Within r2SCAN with HSE06 band edges, interstitial Pd in MgAl2O4 spinel [Fd-3m] (remark: a further charge may be stable; a lower state may be missing; the guest may have taken a host atom's site) is found to have a highest thermodynamically stable charge state of 4 e.
Within DD-RSH-CAM, Cd on the Al site (Cd<sub>Al</sub>) in Al8 As7 Sb1 [F-43m] (site 16e of an ordered alloy, neighbours 3×As and 1×Sb, ⟨d⟩ = 2.49 Å) (remark: a further charge may be stable; this method missed its lab check) is found to have a highest thermodynamically stable charge state of 0.00 e and a lowest stable charge state of -1 e.
Co on Al's site in GaAlSb2 [P-4m2] (an ordered alloy) was studied in r2SCAN+rVV10 with HSE06 band edges (remark: this method missed its lab check), where its highest thermodynamically stable charge state equals 0.00 e and its lowest stable charge state equals -1 e.
Interstitial Mo in Mg3CdTe4 [P-43m] (an ordered alloy) was studied in hybrid DFT (HSE06) (remark: a lower state may be missing; a further charge may be stable; this method missed its lab check), where its highest thermodynamically stable charge state equals 3 e and its lowest stable charge state equals 0.00 e.
Br on the N site (Br<sub>N</sub>) in boron nitride [F-43m] was studied in DD-RSH-CAM, where its highest thermodynamically stable charge state equals 2 e.
Within hybrid DFT (HSE06), Mg on Sb's site in BiSbTe3 [P2/m] (an ordered alloy) (remark: this method missed its lab check) is found to have a highest thermodynamically stable charge state of 0.00 e and a lowest stable charge state of -1 e.
K in an interstitial position (K<sub>i</sub>) in wurtzite cadmium sulphide [P6<sub>3</sub>mc] was studied in r2SCAN+rVV10 with HSE06 band edges (remark: a lower state may be missing), where its highest thermodynamically stable charge state equals 1 e and its lowest stable charge state equals 0.00 e.
C on the Zr site (C<sub>Zr</sub>) in zircon-type ZrSiO<sub>4</sub> was studied in hybrid DFT (HSE06) (remark: the carriers may be the host's own; a charge may not be stable; a further charge may be stable), where its highest thermodynamically stable charge state equals 4 e.
Within r2SCAN+rVV10 with HSE06 band edges, Hf on the Al site (Hf<sub>Al</sub>) in Al2 As1 Sb1 [P-4m2] (alloy with an ordered atomic arrangement) (remark: a further charge may be stable; this method missed its lab check) is found to have a highest thermodynamically stable charge state of 1 e and a lowest stable charge state of 0.00 e.
Within DD-RSH-CAM, Mn in an interstitial position (Mn<sub>i</sub>) in zinc blende gallium(III) phosphide [F-43m] (remark: a lower state may be missing; this method missed its lab check) is found to have a highest thermodynamically stable charge state of 2 e and a lowest stable charge state of 0.00 e.
Pt on the Ti site (Pt<sub>Ti</sub>) in tetragonal perovskite PTO was studied in r2SCAN with HSE06 band edges (remark: a further charge may be stable), where its highest thermodynamically stable charge state equals 1 e and its lowest stable charge state equals -4 e.
Within DD-RSH-CAM, Li in an interstitial position (Li<sub>i</sub>) in zinc blende aluminum antimonide (remark: a lower state may be missing; this method missed its lab check) is found to have a highest thermodynamically stable charge state of 1 e and a lowest stable charge state of 0.00 e.
Interstitial Ru in luzonite Ga3AlAs4 [P-43m] (an ordered alloy) was studied in r2SCAN with HSE06 band edges (remark: a lower state may be missing), where its highest thermodynamically stable charge state equals 2 e and its lowest stable charge state equals 0.00 e.
Hf on the Bi site (Hf<sub>Bi</sub>) in rhombohedral bismuth(III) telluride [R-3m] was studied in r2SCAN+rVV10 with HSE06 band edges (remark: a further charge may be stable; this method missed its lab check), where its highest thermodynamically stable charge state equals 1 e and its lowest stable charge state equals 0.00 e.
Within r2SCAN with HSE06 band edges, interstitial F in Dy2O3 [Ia-3] (remark: a lower state may be missing) is found to have a highest thermodynamically stable charge state of 1 e.
Within DD-RSH-CAM, bismuth on the aluminum site in Al4Sb3As [P-43m, cubic] (an ordered alloy) (remark: a charge may not be stable) is found to have a highest thermodynamically stable charge state of 2 e.